Computed values

[r2SCAN+rVV10] defect chalcopyrite ZnGa2Te4 (space group I-4): net magnetization = 0.0 μ_B/atom
[phonons alone in r2SCAN, at 300 K] rhombohedral vanadium gallium carbide (V5Ga2C3) (space group R-3m, rhombohedral): electron mean free path λ at 300 K (r2SCAN, with any SOC correction) = 6.7 nm, phonon-limited electrical resistivity at 300 K (r2SCAN, including any spin-orbit correction) = 22.82 uOhm cm
[DFT (r2SCAN)] cubic yttrium zirconium nitride (YZr3N4) (space group Pm-3m, cubic): net magnetization = 0.0 μ_B/atom
[DFT (r2SCAN)] orthorhombic intermetallic Ba3ZnIn (space group Pmc21, orthorhombic) (remark: the magnetic order is undecided): net magnetization = 0.0 μ_B/atom
[DFT (r2SCAN)] orthorhombic magnesium vanadium oxide (MgV2O5) (space group Cmcm, orthorhombic): cell volume per atom = 13 Å^3/atom
[r2SCAN, with independent particles] half-Heusler TiPtSn (space group F-43m), gap: own, wavelength: 193, period: 100, width: 30, height: 150: refractive index n of the film at 193 nm = 1.23, optical constant k of the film at 193 nm = 2.58
[DFT (r2SCAN)] orthorhombic titanium rhodium silicide (TiRhSi) (space group Pnma, orthorhombic), (012) surface: surface energy = 2.3 J m-2
[Boltzmann equation in r2SCAN] triclinic gadolinium copper oxide (Gd3CuO6) (space group P-1, triclinic), temperature: 300 (remark: without scattering by spins): mean κ_lat at T = 300 K obtained by solving the phonon Boltzmann equation with r2SCAN force constants = 3.30 W m-1 K-1, smallest principal value of the lattice thermal conductivity tensor at 300 K calculated with the r²SCAN functional = 2.76 W m-1 K-1, κL,max/κL,min at 300 K (r2SCAN, BTE) = 1.32
[HSE06+D3] orthorhombic SiTe (space group Pnma, orthorhombic): HSE06 maximum zone-center phonon frequency without the non-analytical term correction = 292 cm-1, fraction of the total IR intensity in the strongest line (HSE06) = 39 %, HSE06 integrated intensity of the strongest infrared band = 317 km/mol per formula unit, summed intensity of all IR-active modes per unit volume with the HSE06 hybrid functional = 16.19 km/mol per Å³, position of the strongest IR peak (HSE06) = 232 cm-1
[DFT (r2SCAN)] NdCdGa (space group P63mc), spin-orbit: if heavy: r2SCAN resistivity of a square wire of width 8 nm at 300 K, including any spin-orbit correction = 78.9 uOhm cm
[TASK] orthorhombic In4AsP3 (space group Amm2, orthorhombic): calculated difference between the minimum direct gap and the fundamental gap with the TASK functional = 0.00 eV
[DFT (r2SCAN)] rhombohedral intermetallic La3Pt4 (space group R-3, rhombohedral): intraband plasma energy at the r2SCAN level = 2.50 eV, line resistivity at 8 nm linewidth and 300 K (square cross-section, r2SCAN) = 72.6 uOhm cm, r2SCAN electron-phonon resistivity at 77 K in the Ziman approximation = 18.02 uOhm cm, Drude mean free time of electrons at 300 K from the r2SCAN functional = 9.7 fs, temperature coefficient of the phonon-limited resistivity at 300 K in r2SCAN = 0.341 % per K, ratio of the resistivity along the least conductive direction to that along the most conductive = 2.24